Calculated properties

An added Hf atom (bonded to 6 O at 2.04 to 2.22 Å; 3.7 Å into the bixbyite In2O3 from the interface) at Hf on In's site with added H (charge +2; 3.6 Å into the bixbyite In2O3 from the interface) in a stack of non-crystalline Al2O3 on (001)-oriented In2O3 in the bixbyite structure was studied in DFT-HSE06 (remark: one small model of the interface), where its IAO partial charge on Hf in the ground state equals 1.64 e.
A Hf atom (bonded to 6 O at 1.97 to 2.19 Å; 2.4 Å from the defect's centre; 1.2 Å into the monoclinic HfO2 from the interface) at an O vacancy (charge +2; 0.8 Å into the monoclinic HfO2 from the interface) in a stack of monoclinic-phase (001) HfO2 on top of a-SiO2 was studied in DFT-HSE06 (remark: one small model of the interface), where its IAO partial charge on Hf in the ground state equals 1.58 e.